Computed values

Task: estimate the PBEsol result for Li8OS3 (space group Pm-3m).
Answer: average high-frequency dielectric constant 3.870, long-wavelength refractive index n_∞ averaged over polarisation directions 1.967 and birefringence n_∥ − n_⊥ relative to the optic axis 0.000

Q: What does LDA give for the (010) face of iron cobalt silicide FeCoSi (space group Pnma) (t_film = 3.7 Å)?
A: The DOS within ~0.2 eV of E_F is 1.093 states/eV per atom, the DOS spin polarization near E_F is -38.67 % and the largest atomic spin magnetic moment is 2.308 μ_B.

Task: estimate the PBEsol result for hexagonal BaO3Ti (space group P63/mmc).
Answer: a-axis lattice constant 5.687 Å and length of lattice vector c 13.88 Å
When it is measured, a = 5.73, c = 14.01 Å (hexagonal).

Q: What does PBEsol give for Ga substituting for Al (next to 6 Ni) in ZrNiCuAl (space group P-3m1) (1 in 8)?
A: The ΔE_sub is 0.14 eV.

Q: What does r2SCAN+SOC give for the (100) surface of Ag2ZnIn (space group I4/mmm) (6.2 Å film) (remark: doubtful)?
A: The DOS within ~0.2 eV of E_F is 0.466 states/eV per atom.

Task: estimate the r2SCAN+D3(BJ)-ATM result for a neutral P vacancy (VP) in CaO8P2Ti (space group C2/m) (36-atom simulation cell).
Answer: calculated widest band gap in the vicinity of the Fermi level 1.620 eV and calculated occupied-unoccupied gap 1.620 eV

Q: What does r2SCAN+D3(BJ)-ATM give for a neutral Cs vacancy (next to 3 F and 3 H) in Cs3H2F (space group P-3m1) (24-atom cell)?
A: The total spin magnetic moment of the cell is 1 μ_B and the largest atomic spin magnetic moment is 0.181 μ_B.

Q: What does HSE06 give for Ge at the Ga position (GeGa) (site 2 of 3) in gallium aluminum antimonide Ga6AlSb7 (space group Imm2) (on 1 of 12 sublattice sites) (remark: doubtful)?
A: The ΔE_sub is 1.41 eV.